crystal & symmetry & system & functional & isomer shift against Ir metal (Ir) [mm/s] \\
\hline
strontium scandium iridium oxide Sr$_{3}$Sc$_{2}$IrO$_{9}$ & P$\bar{3}$m1 & 193Ir Mössbauer resonance & r2SCAN & 1.02 \\
Sc$_{3}$Rh$_{2}$Ir intermetallic & P$\bar{3}$m1 & 193Ir Mössbauer resonance & r2SCAN & 1.48 \\